The reaction O-H* + Hf(NMe2)4 → O-Hf(NMe2)3* + HNMe2 (Hf(NMe2)4 = tetrakis(dimethylamido)hafnium) at a full inhibitor layer of aniline (bound by aniline + OH* → C6H6N* + H2O; 4.6 per nm²), less one molecule per cell, on hydroxylated m-HfO2(-111) (2.3 terminal OH/nm², 2.3 bridging OH/nm²) (A = 1.31 nm² per cell) was studied in rev-vdW-DF2//r²SCAN+rVV10 (remark: not checked against measurements), where its ΔE_rxn (separated reactants → separated products) equals 1.59 eV.

The reaction O-[C3H9Si]* + Ni(dmap)2 → O-Ni(dmap)* + [C3H9Si]dmap (Ni(dmap)2 = bis(1-dimethylamino-2-propoxo)nickel) at a full inhibitor layer of (dimethylamino)trimethylsilane (bound by SiMe3(NMe2) + H* → SiC3H9* + C2H7N; 2.8 per nm²), less one molecule per cell, on amorphous SiO2 surface bearing 4.1 OH groups per nm² (A = 1.45 nm² per cell) was studied in r²SCAN+rVV10 (remark: one patch of a glass that a learned potential made; the slab has a lower form), where its Bader charge of the reacting Si atom at the transition state equals 2.97 e and its Bader charge of the reacting Ni atom at the transition state equals 0.96 e.

Within rev-vdW-DF2//r²SCAN+rVV10, the reaction Si(OH)(OtBu)3 → Si(OtBu)3* + OH* (Si(OH)(OtBu)3 = tris(tert-butoxy)(hydroxy)silane) at a full inhibitor layer of butanethiol (bound by BuSH → C4H9S* + ½ H2; 6.1 per nm²), less one molecule per cell, on clean W(110) (A = 1.48 nm² per cell) (remark: not checked against measurements; a surface atom is drawn up, over an unknown barrier; from a constrained structure, not a true saddle; its electronic state is in doubt; the reference layer relaxed to a lower form) is found to have an apparent barrier (transition state vs. separated reactants) of 6.92 eV, an activation barrier from the adsorbed state of 7.57 eV and a ΔETS, inhibited minus uninhibited surface, each at its best site of 8.43 eV.

Within r²SCAN+rVV10, the reaction [C6H5N]H* + NiCp2 → [C6H5N]Ni(C5H5)* + CpH (NiCp2 = bis(cyclopentadienyl)nickel) at a full inhibitor layer of aniline (bound by aniline → C6H6N* + ½ H2; 1.9 per nm²), less one molecule per cell, on clean Ru(0001) (A = 1.57 nm² per cell) (remark: not checked against measurements; a higher saddle may lie on the way; a spectator ligand has slipped on or left its metal) is found to have an apparent barrier (transition state vs. separated reactants) of -0.74 eV and an activation barrier from the adsorbed state of 2.55 eV.

Within transition-state theory on r²SCAN+rVV10, tricarbonyl(1,3-cyclohexadiene)ruthenium adsorbed on a full inhibitor layer of ethanol (bound by EtOH → C2H5O* + ½ H2; 6.7 per nm²) on bare TiN(100) slab (10 Pa gas pressure, 1.78 nm² cell) (remark: not checked against measurements; its electronic state is in doubt; with estimated vibrations) is found to have a log10(equilibrium coverage) of the molecularly adsorbed species at 250 °C, as a fraction of sites and with reactions neglected of -10.4.

The reaction Ru(dmpd)* + H2 → RuH* + Hdmpd on amorphous WO3 with 4.1 OH per nm² (a model of tungsten's native oxide), carrying the product of O-H* + Ru(dmpd)2 → O-Ru(dmpd)* + Hdmpd (A = 1.46 nm² per cell) was studied in r²SCAN+rVV10 (remark: a structure isn't fully relaxed; one patch of a glass that a learned potential made; the precursor's own reaction is doubtful), where its bond distance of the new Ru-H bond in the final state equals 1.55 Å.

The reaction C2H3O2* + H2 → AcOH + H* at a full inhibitor layer of acetic acid (bound by AcOH + OH* → C2H3O2* + H2O; 3.8 per nm²) on amorphous RuO2 film on Ru(0001) bearing 3.8 OH/nm² (model of the native oxide on Ru) (10 Pa gas pressure, 1.57 nm² cell) was studied in transition-state theory on r²SCAN+rVV10 (remark: this method missed its lab check on layers' densities and losses; one patch of a glass that a learned potential made; the loss may only thin the layer), where its log10 of the net turnover frequency in s⁻¹ at 150 °C, neglecting competing reactions equals -7.5, its log10 of the net turnover frequency in s⁻¹ at 250 °C, neglecting competing reactions equals -4.6, its log10 of the net turnover frequency in s⁻¹ at 350 °C, neglecting competing reactions equals -3.0 and its log10 of the net turnover frequency in s⁻¹ at 450 °C, neglecting competing reactions equals -2.0.

Within transition-state theory on r²SCAN+rVV10, the reaction HfCpCl3 → Hf(C5H5)Cl2* + Cl* (HfCpCl3 = trichloro(cyclopentadienyl)hafnium) on bare cubic TaN(100), distorted (10 Pa gas pressure, 1.54 nm² cell) (remark: this method missed its lab check on sticking probabilities; a structure isn't fully relaxed; its electronic state is in doubt; the ideal slab's distortion is peculiar to this cell; the product can fall back, so it assumes a further step that takes 1 s) is found to have a log10 of the net turnover frequency in s⁻¹ at 150 °C, neglecting competing reactions of -2.5, a log10 of the net turnover frequency in s⁻¹ at 250 °C, neglecting competing reactions of -1.9, a log10 of the net turnover frequency in s⁻¹ at 350 °C, neglecting competing reactions of -1.5 and a log10 of the net turnover frequency in s⁻¹ at 450 °C, neglecting competing reactions of -1.2.

The reaction O-[C6H11]* + Ru(EtCp)2 → O-Ru(EtCp)* + [C6H11]EtCp* (Ru(EtCp)2 = bis(ethylcyclopentadienyl)ruthenium) at a full inhibitor layer of 3-hexyne (bound by hexyne + H* → C6H11*; 2.8 per nm²), less one molecule per cell, on Co native oxide surface model: wurtzite CoO(0001), 5.7 OH/nm², all bridging (10 Pa gas pressure, 1.40 nm² cell) was studied in transition-state theory on rev-vdW-DF2//r²SCAN+rVV10 (remark: not checked against measurements; a higher saddle may lie on the way; an unconfirmed saddle; this method nearly closes the oxide's gap; with estimated vibrations), where its log10 k_fwd (k_fwd in s⁻¹, adsorbed reactant) at 250 °C equals -17.1.

Within r²SCAN+rVV10, the reaction HfCp(OMe)3 → Hf(C5H5)(OMe)2* + OMe* (HfCp(OMe)3 = (cyclopentadienyl)trimethoxohafnium) at a full inhibitor layer of butanethiol (bound by BuSH → C4H9S* + ½ H2; 6.1 per nm²), less one molecule per cell, on clean Cu(111) (A = 1.48 nm² per cell) (remark: the inhibitors move aside, over an unknown barrier) is found to have a Bader charge of the reacting Cu atom at the transition state of 0.19 e, a Bader charge of the reacting Hf atom at the transition state of 2.42 e and a Bader charge of the reacting O atom at the transition state of -1.17 e.

The reaction O-H* + Hf(NMe2)4 → O-Hf(NMe2)3* + HNMe2 (Hf(NMe2)4 = tetrakis(dimethylamido)hafnium) on hydroxylated hexagonal La2O3(0001) slab with a surface OH concentration of 10.0 nm⁻² (A = 1.20 nm² per cell) was studied in optB88-vdW//r²SCAN+rVV10 (remark: r2SCAN+rVV10 missed its lab check on barriers; a lower path may exist; other bonds change too; the slab has a lower form; the surface has many forms, and lower ones may exist), where its apparent barrier (transition state vs. separated reactants) equals -1.60 eV.

Within transition-state theory on rev-vdW-DF2//r²SCAN+rVV10, the reaction Ru(tmm)(CO)3 → Ru(tmm)(CO)2* + CO (Ru(tmm)(CO)3 = tricarbonyl(trimethylenemethane)ruthenium) at a full inhibitor layer of 3-hexyne (bound by hexyne + H* → C6H11*; 2.7 per nm²), less one molecule per cell, on amorphous MoO3 with 4.1 OH/nm² (model of the native oxide on Mo) (10 Pa gas pressure, 1.46 nm² cell) (remark: not checked against measurements; an unconfirmed saddle; one patch of a glass that a learned potential made; with estimated vibrations) is found to have a log10 of the net turnover frequency in s⁻¹ at 250 °C, neglecting competing reactions of -13.5 and a log10 of the net turnover frequency in s⁻¹ at 350 °C, neglecting competing reactions of -11.3.

The reaction O-H* + MoO2Cl2 → O-MoO2Cl* + HCl at a full inhibitor layer of pinacolborane (bound by HBpin + H* → BC6H12O2* + H2; 2.7 per nm²) on amorphous Al2O3 surface bearing 7.2 OH groups per nm² (A = 1.11 nm² per cell) was studied in r²SCAN+rVV10 (remark: not checked against measurements; one patch of a glass that a learned potential made; the slab has a lower form), where its E(adsorbed products) − E(separated reactants) equals -0.02 eV and its ΔE_rxn (separated reactants → separated products) equals 0.09 eV.

Within transition-state theory on HSE06-D3(BJ)//r²SCAN+rVV10, the reaction N-H* + Hf(NMe2)4 → N-Hf(NMe2)3* + HNMe2 (Hf(NMe2)4 = tetrakis(dimethylamido)hafnium) at a full inhibitor layer of (3-aminopropyl)triethoxysilane (bound by APTES → SiC9H22NO3* + H*; 1.7 per nm²), less one molecule per cell, on a-Si3N4 with an areal density of 4.3 per nm² for NH2 and 4.3 per nm² for NH (10 Pa gas pressure, 1.16 nm² cell) (remark: not checked against measurements; its edge-sharing tetrahedra may be unusually reactive; one patch of a glass that a learned potential made; the slab has a lower form; with estimated vibrations) is found to have a log10 of the net turnover frequency in s⁻¹ at 150 °C, neglecting competing reactions of 0.3, a log10 of the net turnover frequency in s⁻¹ at 250 °C, neglecting competing reactions of -1.3 and a log10 of the net turnover frequency in s⁻¹ at 350 °C, neglecting competing reactions of -2.4.

Within transition-state theory on rev-vdW-DF2//r²SCAN+rVV10, the reaction MoO2Cl2 → MoO2Cl* + Cl* at a full inhibitor layer of pinacolborane (bound by HBpin → BC6H12O2* + ½ H2; 2.6 per nm²) on clean Mo(110) (10 Pa gas pressure, 1.54 nm² cell) (remark: not checked against measurements; from a constrained structure, not a true saddle; its electronic state is in doubt; the adsorbed precursor is ionized, so this holds only at about one per cell; the top may be a constrained point on the way into the layer; with estimated vibrations) is found to have a log10 k_fwd (k_fwd in s⁻¹, adsorbed reactant) at 400 °C of 0.7.